Simulation summary

When lutetium niobate (LuNbO₄) (P2/c, No. 13) is calculated with r2SCAN, the specific heat c_v at 298 K is 0.341 J g⁻¹ K⁻¹. When Li3LaY2Se6 (C2/m) is calculated with r2SCAN (remark: without LO-TO splitting), the ω_max(Γ) is 261 cm-1. When electrons in Cu₂ZrTeSe₂ (C2/m, No. 12) is calculated with r2SCAN + spin-orbit coupling (remark: The undoped crystal's own electrons and holes change the coefficient by 10 μV/K or more up to 10¹⁸ per cm³ at 300 K, up to 10¹⁹ at 600 K and up to 10²⁰ at 900 K, and the second set's often at heavier doping and lower temperature too. Those values, of which some even have their sign reversed, hang on the gap, and on giving electrons and holes the same relaxation time. r2SCAN usually makes a gap too narrow. HSE06 gives these bands a gap of 0.57 eV), the absolute Seebeck coefficient S(T = 300 K) at doping level N = 1e+18 cm⁻³ is -277 μV K⁻¹, the absolute Seebeck coefficient S(T = 300 K) at doping level N = 1e+19 cm⁻³ is -292 μV K⁻¹, the absolute Seebeck coefficient S(T = 300 K) at doping level N = 1e+20 cm⁻³ is -124 μV K⁻¹ and the absolute Seebeck coefficient S(T = 300 K) at doping level N = 1e+21 cm⁻³ is -10 μV K⁻¹. We ran r2SCAN+U on CrNb₃(PO₄)₆ (R3, No. 146) and found that its upper limit of the phonon spectrum is 1296 cm-1, its highest long-wavelength LO phonon frequency ω_LO is 1296 cm-1, its phonon band center is 509 cm-1, its Debye temperature θ_D from the average phonon frequency is 976 K, its maximum phonon gap is 241 cm-1 and its energy of zero-point lattice vibrations is 94.6 meV atom⁻¹. We ran r2SCAN on Pb₃P₄O₁₃ (P-1, No. 2) and found that its upper limit of the phonon spectrum is 1253 cm-1, its highest long-wavelength LO phonon frequency ω_LO is 1253 cm-1, its phonon band center is 457 cm-1, its Debye temperature θ_D from the average phonon frequency is 876 K, its maximum phonon gap is 121 cm-1 and its energy of zero-point lattice vibrations is 84.9 meV atom⁻¹. When holes in Zn₂SnTe₄ (P-42m, No. 111) is calculated with r2SCAN + spin-orbit coupling (remark: The undoped crystal's own electrons and holes change the coefficient by 10 μV/K or more up to 10¹⁹ per cm³ at 300 K, up to 10²⁰ at 600 K and up to 10²⁰ at 900 K, and the second set's often at heavier doping and lower temperature too. Those values, of which some even have their sign reversed, hang on the gap, and on giving electrons and holes the same relaxation time. r2SCAN usually makes a gap too narrow. HSE06 gives these bands a gap of 0.19 eV), the absolute Seebeck coefficient S(T = 300 K) at doping level N = 1e+18 cm⁻³ is -39 μV K⁻¹, the absolute Seebeck coefficient S(T = 300 K) at doping level N = 1e+19 cm⁻³ is 145 μV K⁻¹, the absolute Seebeck coefficient S(T = 300 K) at doping level N = 1e+20 cm⁻³ is 105 μV K⁻¹ and the absolute Seebeck coefficient S(T = 300 K) at doping level N = 1e+21 cm⁻³ is 41 μV K⁻¹. We ran r2SCAN+rVV10 on spinel Y2CdSe4 (Fd-3m) (remark: without LO-TO splitting) and found that its ω_max(Γ) is 238 cm-1. We ran PBEsol + spin-orbit coupling on FeB-type hafnium monosilicide and found that its energy below which phonons contribute half of the electrical resistivity at 77 K is 15 meV. We ran r2SCAN on lithium zinc germanate (Li₂ZnGeO₄) (Pc, No. 7) and found that its maximum e_33 over all directions is 0.92 C m⁻², its longitudinal piezoelectric d constant maximised over direction is 8.6 pC/N, its max. piezo charge constant d (shear mode) is 11.9 pC/N, its hydrostatic charge coefficient d_h (absolute value) is 0.5 pC/N, its max. longitudinal piezo voltage constant g is 117 mV m/N and its square of the maximum thickness-mode electromechanical coupling factor is 7.9 %. We ran r2SCAN and r2SCAN+rVV10 on BiAuS₂ (R-3m, No. 166) and found that its static ε_r is 28.2. We ran HSE06 + spin-orbit coupling on holes in Ag₂ZnSnTe₂S₂ (Fmm2, No. 42) and found that its largest ratio of power factor to scattering time at 300 K is 23 ×10¹⁰ W/(m K² s), its largest ratio of power factor to scattering time at 600 K is 48 ×10¹⁰ W/(m K² s) and its largest ratio of power factor to scattering time at 900 K is 64 ×10¹⁰ W/(m K² s). We ran r2SCAN on Ca₂LaTaO₆ (Pc, No. 7) (remark: signs depend on the cell's orientation) and found that its 23 component of the linear electro-optic tensor r is -2.79 pm/V, its 42 component of the linear electro-optic tensor r is -2.66 pm/V, its 51 component of the linear electro-optic tensor r is 2.64 pm/V, its 13 component of the linear electro-optic tensor r is 2.37 pm/V, its 11 component of the linear electro-optic tensor r is -1.91 pm/V and its 31 component of the linear electro-optic tensor r is 1.81 pm/V.